First-principles data

| Compound | Symmetry | System | Method | Remark | Result |
|---|---|---|---|---|---|
| tetragonal yttrium disilicide | - | Pd incorporated on the Si sublattice (Pd_{Si}), 1/20 substitution | r2SCAN meta-GGA | - | substitution energy E_sub -2.80 eV |
| Pt2Cu5Ge | Pbam | - | DFT (PBEsol) | without LO-TO splitting | maximum zone-center phonon frequency (no LO-TO splitting) 233 cm-1 |
| Al5 Ni3 Pt1 Ru1 | P4mm | - | r2SCAN meta-GGA | - | heat of formation -0.77 eV per atom |
| Au4 In3 Sb1 | Pmm2 | - | HSE06 hybrid DFT | - | heat of formation -0.17 eV per atom |
| Ge3 Se4 Te1 Y8 | R3̄m | S incorporated on the Se sublattice (S_{Se}) (site 1 of 2), 1/8 substitution | r²SCAN+SOC | doubtful: it includes the strain energy of another functional's geometry | substitution energy E_sub -0.50 eV |
| N6 Sc8 Zr1 | R3̄ | neutral Zr-on-Sc antisite (Zr_{Sc}) (3-fold site), 30-atom supercell | HSE06 hybrid DFT | - | density of states within about 0.4 eV of the Fermi energy 0.283 states/eV per atom |
| Cu2 In1 Ir1 Sc4 | R3̄m | (112̄0) facet, 7.0-Å-thick slab | HSE06 hybrid DFT | - | density of states within about 0.2 eV of the Fermi energy 0.604 states/eV per atom |
| As1 Ba2 P1 Pt4 | F222 | - | PET-MAD-S 1.6 (machine-learned potential) | - | cell volume per atom 27.2 Å³/atom |